Computed values

## BaMgO2 [Cmcm]
HSE06 results
theoretical band gap Eg: 4.68 eV

## BaZnAm2O5 [I4/mcm]
HSE06 results
theoretical band gap Eg: 2.60 eV

## La2MgAu4Sn [P-3m1]
HSE06 results
theoretical band gap Eg: 0.00 eV

## C8H12N2O6 [P21]
HSE06 results
theoretical band gap Eg: 5.90 eV

## MnCr2Se3S [Cm]
HSE06 results
theoretical band gap Eg: 1.36 eV

## C8H12N6NiO2S2 [P21/c]
r2SCAN+rVV10 results
theoretical band gap Eg: 3.19 eV

## ZrTeS [Pm]
HSE06 results
theoretical band gap Eg: 0.00 eV

## Ag4PdF5 [I4/m]
HSE06 results
theoretical band gap Eg: 0.00 eV

## Li5MnOF5 [P-6m2]
HSE06 results
theoretical band gap Eg: 3.58 eV

## Sr5IrSnN2 [P4/mmm]
r2SCAN+rVV10 results
theoretical band gap Eg: 0.00 eV

## AuSn2Bi [R3m]
HSE06 results
theoretical band gap Eg: 0.00 eV

## KMnCrCl6 [P-31c]
HSE06 results
theoretical band gap Eg: 3.36 eV

## CrPuO4(OH)2 [P-1]
HSE06 results
theoretical band gap Eg: 1.34 eV

## MgNiPdSn [F-43m]
HSE06 results
theoretical band gap Eg: 0.00 eV

## Ca8ZnIn2 [C2/m]
r²SCAN results
theoretical band gap Eg: 0.00 eV

## Er2WO6 [P2/c]
HSE06 results
remark: 4f levels left out
theoretical band gap Eg: 4.84 eV

## MgZnGaAl2 [I4mm]
r²SCAN results
theoretical band gap Eg: 0.00 eV

## KAg2CeCl8 [P-1]
HSE06 results
theoretical band gap Eg: 0.48 eV

## C5H8N4O [P21/c]
HSE06 results
theoretical band gap Eg: 5.13 eV

## PbGd2Br2 [P-3m1]
HSE06 results
theoretical band gap Eg: 0.24 eV

## Zr4CoCuAs2 [Pm]
r²SCAN results
theoretical band gap Eg: 0.00 eV

## KPH2Cl8 [P-1]
HSE06 results
theoretical band gap Eg: 3.34 eV

## Tl3GeF7 [Cm]
HSE06 results
theoretical band gap Eg: 4.23 eV

## NiPd2F8 [C2/m]
HSE06 results
theoretical band gap Eg: 2.60 eV

## double perovskite bismuth nickel manganese oxide [P21/c]
HSE06 results
theoretical band gap Eg: 1.93 eV

## Ba6AsSe2I3 [C2/m]
r2SCAN+rVV10 results
theoretical band gap Eg: 0.00 eV

## K2CdZr3S8 [R3m]
r2SCAN+rVV10 results
theoretical band gap Eg: 1.44 eV

## AuRhF6 [R-3]
HSE06 results
theoretical band gap Eg: 1.48 eV

## Sr5Sb3F [I4/mcm]
r2SCAN+rVV10 results
theoretical band gap Eg: 0.96 eV

## Sr5Cr2N6 [C2/c]
HSE06 results
theoretical band gap Eg: 1.43 eV

## LiFe(SO4)2 [P21]
HSE06 results
theoretical band gap Eg: 3.50 eV

## SrPd2SbAs [I4/mmm]
HSE06 results
theoretical band gap Eg: 0.00 eV